DFT results

Q: What does r2SCAN+rVV10 give for non-crystalline Te51Sb18Ge16As15 (remark: a learned potential made the glass)?
A: The mass density ρm is 5.584 g/cc, the modulus of elasticity is 23.6 GPa, the average coordination number is 2.72, the mean bond length is 2.730 angstrom and the formation energy per atom is 0.0469 eV/atom.

Q: What does r2SCAN give for amorphous Ge37As28Sb5Se30 (remark: a learned potential made the glass)?
A: The εs is 21.3.

Task: estimate the r2SCAN result for non-crystalline TiO2-La2O3-WO3 (molar ratio 52.2:24.2:23.6) (remark: a learned potential made the glass).
Answer: εs 26.2

Q: What does r2SCAN give for a-Fe66Co14Cr10Hf10 (remark: a learned potential made the glass)?
A: The mass density ρm is 8.773 g/cc, the average coordination number is 12.6, the mean bond length is 2.653 angstrom and the formation energy per atom is 0.100 eV/atom.

Q: What does r2SCAN give for amorphous Ge34Se30Te26S10 (remark: a learned potential made the glass)?
A: The εs is 13.5.

Q: What does r2SCAN+rVV10 give for amorphous Y94Hf6 oxide (remark: a learned potential made the glass)?
A: The mass density ρm is 5.397 g/cc, the modulus of elasticity is 116 GPa, the mean cation coordination number is 6.05, the mean bond length is 2.272 angstrom and the formation energy per atom is -3.82 eV/atom.

Task: estimate the r2SCAN result for non-crystalline HfO2-Ta2O5-ZrO2-SiO2 (molar ratio 31.2:15.6:27.7:25.4) (remark: a learned potential made the glass).
Answer: εs 15.6

Q: What does r2SCAN give for non-crystalline ZrO2-HfO2-La2O3-MgO (molar ratio 41.4:29.9:14.9:13.8) (remark: a learned potential made the glass)?
A: The εs is 22.6.

Q: What does r2SCAN give for amorphous Zr78Nb22 oxide (remark: a learned potential made the glass)?
A: The εs is 22.3.

Q: What does r2SCAN+rVV10 give for non-crystalline SnO2-In2O3-SiO2 (molar ratio 75.3:12.4:12.4) (remark: a learned potential made the glass)?
A: The mass density ρm is 6.235 g/cc, the modulus of elasticity is 116 GPa, the mean cation coordination number is 5.64, the mean bond length is 2.056 angstrom and the formation energy per atom is -1.88 eV/atom.

Task: estimate the r2SCAN with HSE06's shift result for non-crystalline Si0.95Ca0.05O0.39N1.04 (remark: a learned potential made the glass).
Answer: calculated optical band gap Eg from the Tauc plot 4.80 eV and n (λ = 633 nm) 1.907

Q: What does r2SCAN+rVV10 give for non-crystalline Se50As22Sn15Ge13 (remark: a learned potential made the glass)?
A: The mass density ρm is 4.859 g/cc, the modulus of elasticity is 22.2 GPa, the average coordination number is 2.76, the mean bond length is 2.542 angstrom and the formation energy per atom is -0.165 eV/atom.